Calculated properties

Within r2SCAN+D3, amorphous Ge₀.₁₆Sb₀.₁₄Se₀.₇ (remark: a learned potential made the glass) is found to have a formation energy per atom (ΔEf) of -0.147 eV per atom.

amorphous Si₀.₀₉Sb₀.₁Te₀.₈₁ was studied in r2SCAN+D3 (remark: a learned potential made the glass), where its formation energy per atom (ΔEf) equals 0.057 eV per atom.